Computed values

LAK on r²SCAN geometries predicts that a Ga atom (bonded to 4 O; 3.14 Å from the defect) at interstitial H (charge -1; as a hydroxyl; nearest metals Zn at 2.2 Å, Zn at 2.4 Å, Zn at 2.5 Å, In at 3.0 Å and In at 3.1 Å) in amorphous indium gallium zinc oxide with an atomic ratio of In:Ga:Zn = 3:2:1 (remark: such values missed their lab check; a learned potential made the glass; the structure isn't a minimum in HSE06; it may ionize in a larger cell; metals trap two of the electrons, and in HSE06 such forms are almost never as stable as charge +1) has a ⁷¹Ga C_Q of 14.2 MHz.
LAK on r²SCAN geometries predicts that a Ga atom (neighbours O at 1.85, 1.87, 1.87 and 1.90 Å; nearest metal Ga at 3.09 Å; 2.34 Å from the defect) at an O vacancy (charge +2; the missing O was bonded to 1 In and 2 Ga; nearest metals Ga at 2.0 Å, Ga at 2.3 Å, In at 2.5 Å, Ga at 2.9 Å and Ga at 3.1 Å) in amorphous In-Ga-O with In:Ga = 1:2 (remark: such values missed their lab check; a learned potential made the glass) has a ⁷¹Ga C_Q of 34.4 MHz and an EFG tensor asymmetry of 0.12.
HSE06 on r²SCAN geometries predicts that a Ga atom (bonded to 4 O; 3.98 Å from the defect) at interstitial H (charge -1; as a hydroxyl; nearest metals Zn at 2.5 Å, In at 2.6 Å, In at 2.7 Å, In at 2.7 Å and In at 2.7 Å) in amorphous InGaZnO4 (cooled at 3 K/ps) (remark: such values missed their lab check; a learned potential made the glass; metals trap two of the electrons, and in HSE06 such forms are almost never as stable as charge +1; includes a lasting rearrangement of the glass) has a ⁷¹Ga C_Q of 9.1 MHz.
r2SCAN gives a Ga atom (bonded to 4 O; 2.65 Å from the defect) at an O vacancy with one H 2.2 Å away (charge -1; as H on metal; the missing O was bonded to 2 Ga and 1 Zn; the metals nearest to the vacant site are Ga at 1.2 Å, Zn at 1.9 Å, Ga at 2.4 Å, Ga at 2.7 Å and Zn at 3.1 Å) in amorphous Ga-Zn-O with Ga:Zn = 2:1 (remark: such values missed their lab check; a learned potential made the glass; metals trap two of the electrons) a ⁷¹Ga C_Q of 19.0 MHz and an EFG tensor asymmetry of 0.46.
r2SCAN gives a Ga atom (bonded to 4 O at 1.80 to 1.90 Å) in amorphous In-Ga-Zn oxide (In:Ga:Zn = 1:1:2) (defect-free, quenched sample 7) (remark: such values missed their lab check; a learned potential made the glass; the sign means little, as η is near 1) a ⁷¹Ga C_Q of 13.7 MHz and an EFG tensor asymmetry of 0.90.
LAK on r²SCAN geometries predicts that a Ga atom (bonded to 4 O; to 5 O without the defect; 3.28 Å from the defect) at an O vacancy holding two H (charge +2; as one H on metal and a hydroxyl; the missing O was bonded to 3 Ga; nearest metals Ga at 1.8 Å, Ga at 1.8 Å, Ga at 2.3 Å, Ga at 2.9 Å and Ga at 3.3 Å) in amorphous Ga2O3 (remark: such values missed their lab check; a learned potential made the glass) has a ⁷¹Ga C_Q of -21.3 MHz.
LAK on r²SCAN geometries predicts that a Ga atom (bonded to 4 O and 1 H; to 4 O without the defect; 2.05 Å from the defect) at interstitial H (charge -1; as H on metal; nearest metals Ga at 1.6 Å, Ga at 2.1 Å, Ga at 2.5 Å, Ga at 3.0 Å and Ga at 3.7 Å) in amorphous Ga-Zn-O with Ga:Zn = 5:1 (remark: such values missed their lab check; a learned potential made the glass; usually not the lowest form at this charge; includes a lasting rearrangement of the glass; the sign means little, as η is near 1) has a ⁷¹Ga C_Q of 13.5 MHz.
LAK on r²SCAN geometries gives a Ga atom (bonded to 5 O; to 6 O without the defect; 2.52 Å from the defect) at an O vacancy holding two H (charge 0; as two H on metals; the missing O was bonded to 1 In and 2 Ga; nearest metals Ga at 2.0 Å, In at 2.1 Å, Ga at 2.5 Å, In at 3.0 Å and Ga at 3.4 Å) in amorphous indium gallium zinc oxide with an atomic ratio of In:Ga:Zn = 2:3:1 (remark: such values missed their lab check; a learned potential made the glass) a ⁷¹Ga C_Q of 19.5 MHz.
HSE06 on r²SCAN geometries gives a Ga atom (bonded to 5 O; 3.82 Å from the defect) at an O vacancy with one H 3.4 Å away (charge -1; as H on metal; the missing O was bonded to 1 Ga and 2 Zn; the metals nearest to the vacant site are Zn at 1.6 Å, Zn at 1.7 Å, Zn at 2.1 Å, Zn at 2.2 Å and Zn at 3.3 Å) in amorphous indium gallium zinc oxide with an atomic ratio of In:Ga:Zn = 1:1:4 (remark: such values missed their lab check; a learned potential made the glass; it may ionize in a larger cell; metals trap two of the electrons, and in HSE06 such forms are almost never as stable as charge +1; includes a lasting rearrangement of the glass) a ⁷¹Ga C_Q of 11.5 MHz.
LAK on r²SCAN geometries gives a Ga atom (bonded to 4 O; 1.78 Å from the defect) at an O vacancy (charge +2; the missing O was bonded to 3 Ga; nearest metals Ga at 1.8 Å, Ga at 1.8 Å, Ga at 2.3 Å, Zn at 3.3 Å and Zn at 3.4 Å) in amorphous Ga-Zn oxide (Ga:Zn = 1:1) (remark: such values missed their lab check; a learned potential made the glass; includes a lasting rearrangement of the glass) a ⁷¹Ga C_Q of 10.1 MHz.
LAK on r²SCAN geometries gives a Ga atom (bonded to 4 O; 3.49 Å from the defect) at an O vacancy holding one H (charge -1; as H on metal; the missing O was bonded to 2 Ga and 1 Zn; nearest metals Ga at 1.5 Å, Ga at 1.7 Å, Zn at 2.3 Å, Ga at 3.2 Å and Ga at 3.3 Å) in amorphous indium gallium zinc oxide with an atomic ratio of In:Ga:Zn = 1:3:2 (remark: such values missed their lab check; a learned potential made the glass; metals trap two of the electrons, and in HSE06 such forms are almost never as stable as charge +1) a ⁷¹Ga C_Q of -15.9 MHz.
HSE06 on r²SCAN geometries gives a Ga atom (bonded to 4 O; 2.73 Å from the defect) at interstitial H (charge +1; as a hydroxyl; nearest metals In at 2.6 Å, In at 2.6 Å, In at 2.6 Å, Ga at 2.7 Å and In at 2.8 Å) in amorphous indium gallium zinc oxide with an atomic ratio of In:Ga:Zn = 3:1:1 (remark: such values missed their lab check; a learned potential made the glass; includes a lasting rearrangement of the glass) a ⁷¹Ga C_Q of 25.3 MHz.
r2SCAN gives a Ga atom (bonded to 4 O at 1.82 to 1.85 Å) in amorphous indium gallium zinc oxide with an atomic ratio of In:Ga:Zn = 1:4:1 (pristine structure from quench run 8) (remark: such values missed their lab check; a learned potential made the glass) a ⁷¹Ga C_Q of 11.3 MHz and an EFG tensor asymmetry of 0.34.
HSE06 on r²SCAN geometries predicts that a Ga atom (bonded to 4 O at 1.82 to 1.91 Å) in amorphous In-Ga-O with In:Ga = 2:1 (pristine structure from quench run 8) (remark: such values missed their lab check; a learned potential made the glass) has a ⁷¹Ga C_Q of 18.0 MHz.
HSE06 on r²SCAN geometries gives a Ga atom (bonded to 4 O at 1.82 to 1.90 Å) in amorphous Ga-Zn-O with Ga:Zn = 1:5 (pristine structure from quench run 7) (remark: such values missed their lab check; a learned potential made the glass) a ⁷¹Ga C_Q of 6.9 MHz.
LAK on r²SCAN geometries predicts that a Ga atom (bonded to 4 O; 2.72 Å from the defect) at an O vacancy (charge +2; the missing O was bonded to 2 Ga and 1 Zn; nearest metals Ga at 1.8 Å, Zn at 1.9 Å, Ga at 2.7 Å, Ga at 2.7 Å and Ga at 3.4 Å) in amorphous In-Ga-Zn oxide (In:Ga:Zn = 2:1:1) (remark: such values missed their lab check; a learned potential made the glass) has a ⁷¹Ga C_Q of 32.1 MHz.